triclinic C₆H₁₂N₂O₅S [P1̄]; r²SCAN+rVV10; mh* at 5° from [110]: 18 mₑ
monoclinic K₂MnBr₄Cl₂ [C2/m]; r²SCAN+U+rVV10; mh* along b: 0.71 mₑ; hole effective mass along the c axis: 0.86 mₑ; mh* (⊥ bc plane): 34 mₑ
monoclinic C₁₂H₁₇IO₃ [P2₁]; r²SCAN+rVV10; mh* along b: 2.1 mₑ; hole mass 20° off the a-axis: 3.0 mₑ; mh* at 3° from [101]: 6.2 mₑ
C15H14O4 [P-1]; r²SCAN+rVV10; mh* at 18° from [11̄0]: 18 mₑ
monoclinic KLaI₄ [P2/m]; r²SCAN+rVV10; effective mass of holes at 5° to the bc-plane normal: 0.77 mₑ; hole effective mass mh* at 5° from [001]: 2.7 mₑ; mh* along b: 3.2 mₑ
monoclinic KMnNpTe₃ [P2₁/m]; r²SCAN+rVV10; mh* along b: 0.24 mₑ
tetragonal CsKAu₄P₂ [I4̄m2]; r²SCAN+rVV10; basal-plane hole effective mass: 0.36 mₑ; hole effective mass along the c axis: 1.9 mₑ
monoclinic ScPuI₆ [C2/m]; r²SCAN+rVV10; hole effective mass mh* at 14° from [001]: 36 mₑ
tetragonal Cs₂RhF₆ [I4/mmm]; r2SCAN meta-GGA; basal-plane hole effective mass: 38 mₑ; hole effective mass along the c axis: 48 mₑ
SrBiO2F [P21/m]; r2SCAN meta-GGA; hole mass 2° off the a-axis: 0.88 mₑ; mh* along b: 1.3 mₑ; hole effective mass mh* at 2° from the (001) normal: 5.5 mₑ
monoclinic CaNiOTe [P2₁/m]; r2SCAN meta-GGA; effective mass of holes at 2° to the bc-plane normal: 0.34 mₑ; mh* along b: 1.2 mₑ; hole effective mass mh* at 2° from [001]: 4.3 mₑ
monoclinic Pr₂Nb₂O₇Cl₂ [C2/m]; r2SCAN meta-GGA; mh* along b: 1.2 mₑ; hole mass 11° off the a-axis: 4.5 mₑ; hole effective mass mh* at 11° from the (001) normal: 17 mₑ
monoclinic RbSnClF₂ [Cm]; r²SCAN+rVV10; mh* (⊥ bc plane): 1.6 mₑ; mh* along b: 1.7 mₑ; hole effective mass along the c axis: 3.5 mₑ
Rb2CaBe2S4 [C2/m]; r2SCAN meta-GGA; mh* along b: 0.39 mₑ; effective mass of holes at 2° to the bc-plane normal: 10 mₑ; hole effective mass mh* at 2° from [001]: 39 mₑ
orthorhombic CsRb₂LiBr₄ [Cmcm]; r²SCAN+rVV10; a-axis hole effective mass: 2.1 mₑ; mh* along b: 38 mₑ
monoclinic (HCl)₂(SeCl₄) [C2/c]; r²SCAN+rVV10; hole effective mass mh* at 3° from [001]: 2.8 mₑ; effective mass of holes at 3° to the bc-plane normal: 4.0 mₑ; mh* along b: 5.1 mₑ